Q: What does PET-OMat-S (machine-learned potential) give for NbMoCo2Si2 (Pmn21)?
A: The ΔH_f is -0.6 eV/atom.